| crystal | space group | system | method | remark | result |
|---|---|---|---|---|---|
| interstitial hydrogen in amorphous indium aluminum zinc oxide (In:Al:Zn = 3:1:2) | - | independent structural model 2 with 154 atoms | HISS | a learned potential made the glass; not checked against measurements | (+1/-1) CTL below the CBM (minimum-energy site for each charge, hydridic H only at -1) -0.58 eV; (+1/-1) charge transition level below the conduction band minimum, between the most stable site of each charge state -0.29 eV |
| elementary step Al(CH3)3* → Al(CH3)2* + CH3* on θ-CuAl2(001) (Al termination) precovered with 2.2 hexafluoroacetylacetonate (hfac) per nm² | - | 1.83 nm² cell, hfac: hexafluoroacetylacetonate | optB88-vdW//rev-vdW-DF2 | this method puts whole depositions too far uphill; the layer rearranges into a lower form than its reference; the surface itself rearranges; the layer has a lower arrangement that the search missed; the search may have missed a lower arrangement of the layer | reaction energy at infinite separation of the adsorbed species -0.40 eV |
| (10-10) surface of AlN with one NH2 group bound to each outermost aluminum atom and one hydrogen atom to each outermost nitrogen atom | - | surface N atom (bonded to 2 H, and to W of the adsorbate; 2.7 Å above the adsorbate-free surface's top heavy atom) beside reacted WF6 (split into F5H2NW (with NH2 from the slab, on N) and F (on Al)), adsorbed at an areal density of 1.08/nm² | r²SCAN ΔSCF on r²SCAN+rVV10 geometries | its lab check passed, but had no case like this; other products may be lower | initial-state contribution to the N 1s core-level shift relative to the substrate peak 1.31 eV |
| Al/Ir-terminated IrAl(110) with N in a subsurface interstitial position | - | 5.9 N/nm² adlayer (3 per cell), weakest-bound atom placed in its most stable position 2.15 to 4.3 Å beneath the surface, all others adsorbed | rev-vdW-DF2 | the layer reconstructs the surface, and other reconstructions may be lower; a whole plane shifted sideways, so it may depend on the slab's size | h_N above the clean-surface top atomic plane -3.19 Å; distance from the nitrogen atom to its nearest aluminum neighbor 1.93 Å; distance from the nitrogen atom to its nearest iridium neighbor 2.01 Å; nearest-neighbor N–N distance between this atom and the rest of the layer 4.96 Å; Bader effective charge of N -1.89 e |
| bare (110)-oriented copper surface | - | surface Cu atom (bonded to 7 Cu, and to N of the adsorbate; 0.1 Å above the adsorbate-free surface's top heavy atom; one of 3 alike) beside the adsorbed product of the step N2H4 → NHNH2* + H* (N2H4 dissociates at a bond to H), adsorbed at an areal density of 0.93/nm² | r²SCAN ΔSCF on r²SCAN+rVV10 geometries | the product may have lower forms | Cu 2p3/2 binding energy (referenced to the Fermi level, calibrated to one measured line) 932.43 eV; Cu 2p3/2 binding energy shift relative to the substrate peak -0.37 eV; initial-state contribution to the Cu 2p3/2 core-level shift relative to the substrate peak -0.55 eV; relaxation contribution to the Cu 2p3/2 chemical shift with respect to the substrate peak 0.18 eV |
| RhSi | Pnma | Ag on Si's site | r2SCAN | not checked against measurements | dissolution energy of Ag with elemental bulk Ag and Si as reference states 3.48 eV |
| low-density a-InGaZnO4 model with ρ = 5.24 g·cm⁻³ | - | O atom (neighbours Zn at 2.02 Å (which has 4 O), In at 2.07 Å (6 O), Zn at 2.14 Å (5 O), In at 2.18 Å (4 O); 5.28 Å from the defect) at an O vacancy holding one H (charge 0; as H on metal; the missing O was bonded to 2 Ga and 1 Zn; nearest metals Ga at 1.7 Å, Zn at 2.0 Å, Ga at 2.3 Å, Zn at 3.0 Å and Zn at 3.4 Å) | LAK on r²SCAN geometries | not checked against measurements; a learned potential made the glass; it may ionize in a larger cell; this form is never the stable one in HSE06 | ¹⁷O isotropic hyperfine coupling constant -68.3 MHz; smallest-magnitude ¹⁷O A-tensor principal component -54.7 MHz; intermediate-magnitude principal component of the oxygen-17 hyperfine interaction -54.8 MHz; principal value of A(¹⁷O) with the largest magnitude -95.3 MHz |
| Mo(110) with no preadsorbed species | - | band of the umbrella of CH3 bonded to N (one mode per cell) at the reacting site after the step NMe2* → MeN=CH2* + H* (earlier: NMe2 is adsorbed alone), cell area 1.1 nm² | r²SCAN+rVV10 | not checked against measurements; the product may have lower forms | IR intensity per cell with the field normal to the surface 0.1 km/mol |
| Co | P6_3/mmc, #194 | [0001] tensile test at a constant confining pressure of 8 GPa, other stresses relaxed, stress and strain measured from the hydrostatically compressed state | PBEsol | past the first instability in PBEsol | relative change in volume ΔV/V_0 under 27.5% tensile strain 18.7 %; relative change in volume ΔV/V_0 under 30% tensile strain 20.6 %; relative change in volume ΔV/V_0 under 32.5% tensile strain 22.5 %; relative change in volume ΔV/V_0 under 35% tensile strain 24.5 %; relative change in volume ΔV/V_0 under 37.5% tensile strain 26.4 % |
| monoclinic ZrO2 | P21/c | Y on Zr's site, charge +1, spin 1, about C1 symmetry, nucleus: O with 2 Zr at 2.17 to 2.20 Å and 1 Y at 2.37 Å, with the most spin | HSE06 | a lower, rearranged state exists | isotropic ¹⁷O HFCC -21.6 MHz; anisotropic part b of the ¹⁷O hyperfine interaction (A∥ = a_iso + 2b) -61.2 MHz; electric quadrupole interaction constant eQV_zz/h of O-17 -14.7 MHz; EFG asymmetry parameter η 0.27; local spin population from Voronoi analysis 0.829 electrons; s-projected spin magnetization within the atom's PAW sphere 0.011 electrons |
| gallium arsenide (GaAs) | - | W-on-Ga substitution, charge 0, spin 1/2, about D2d symmetry, nucleus: As with 4 Ga at 2.45 to 2.46 Å, 4.71 Å from the atom with the most spin, mean of 8 alike | DD-PBE0 on HSE06 geometries | the ground state is unsure; the isotropic part lacks core polarization | ⁷⁵As isotropic hfcc 0.64 MHz; axial hyperfine interaction parameter b for ⁷⁵As (where A∥ = a + 2b) 1.17 MHz |
| the aqueous cleavage of the Sc-O bond of Sc(OH)2(H2O)-OSc(OH)2(H2O) (a cluster model of Sc2O3) by acid hydrolysis with H3O⁺ | - | 3 further explicit waters, etchant at 1 mol/L, hydrolysis | ωB97M-V/SMD//B3LYP-D4 | this method missed its lab check; the metal has fewer neighbors than in many solids, so may react far more easily than its film; the metal may hold too few waters; ωB97M-V's barriers on metals are below measured ones; forms with a further bridge, which can be much lower, were left out | gas-phase electronic contribution to the activation free energy at 25 °C 28.8 kJ mol⁻¹; implicit solvation contribution to the free energy barrier at 25 °C 16.4 kJ mol⁻¹; ΔZPE‡ at 25 °C -0.8 kJ mol⁻¹; thermal enthalpy contribution to the Gibbs free energy of activation at 25 °C -4.9 kJ mol⁻¹; entropy correction (-TΔS) to the Gibbs activation energy at 25 °C 10.4 kJ mol⁻¹ |
| non-crystalline SiOCN with 11 atom % H (represented by Si40O40N18C10H14) | - | reaction Si-O + HCl → Si-Cl + H-O of one molecule with one Si-O bond, at one 1.66 Å bond picked as typical, with the attacked Si bonded to 2 O, 1 N and 1 C, and the leaving O to 2 Si at an angle of 120° to the bond, in the product | r²SCAN+rVV10 | the glass is a bond-switching model | Bader charge on Si at the site of attack 3.00 e; atoms-in-molecules (AIM) net charge of the leaving oxygen -1.45 e; partial charge (Bader) on the molecule's Cl -0.77 e; q_Bader(transferred H) 0.64 e |
| gallium phosphide (GaP) | - | complex of a Zn-on-Ga substitution and an O-on-P substitution, spin-1/2 center with charge -1, near-Cs symmetry | r²SCAN on HSE06 geometries | this charge is never the stable one | total spin population on the Ga atoms 0.56 electrons; total spin population on the O atoms 0.10 electrons; total spin population on the P atoms 0.32 electrons; total spin population on the Zn atoms 0.02 electrons |
| Re in hcp Ru at the symmetric tilt grain boundary with boundary plane (10-11) and rotation axis [1-210] | - | solute swapped for a Ru atom 2.3 Å from the plane of the boundary, one per 0.66 nm² of boundary area | r2SCAN | this method missed its lab check | energy change on moving the solute from a substitutional site in bulk Ru to the segregation site 0.00 eV |
| the aqueous cleavage of the Si-N bond of Si(NH2)(OH)2-N(SiH3)2 (a cluster model of silicon nitride) by H2F3⁻ | - | 3 further explicit waters, etchant at 1 mol/L, associative path | ωB97M-V/SMD//B3LYP-D4 | this method missed its lab check | ΔG(INT3, adduct) vs. separated reactants at 25 °C -40.6 kJ mol⁻¹; Gibbs energy ΔG of the post-reactive complex relative to the reactants at infinite separation (25 °C) -75.3 kJ mol⁻¹ |